Calculated properties

Q: What does r²SCAN on r²SCAN+rVV10 geometries give for a free-standing (111) film of 6 cation layers cut from monoclinic (P21/c) ZrO2 (bare, doped with 1 Si for Zr per 49 Å² cell, dopants in the second cation layer) (remark: not checked against measurements)?
A: The solution energy with α-cristobalite consumed and monoclinic ZrO$_2$ released is 1.589 eV per Si and the change in vacuum-level discontinuity on dopant incorporation (surface near the dopants minus remote surface) is -0.02 eV.

Task: estimate the r²SCAN on r²SCAN+rVV10 geometries result for a vacuum-separated HfO$_2$ (010) slab containing 6 cation planes and constructed from the non-centrosymmetric orthorhombic structure (space group Pca2_1) (polar axis c, 2×1 cell, bare, doped with 1 Si for Hf per 53 Å² cell, dopants in the second cation layer at the face with the higher vacuum level before doping) (remark: not checked against measurements).
Answer: solution energy with α-cristobalite consumed and monoclinic HfO$_2$ released 0.707 eV per Si and doping-induced change in the vacuum-level step (face with the higher undoped vacuum level minus face with the lower) -0.27 eV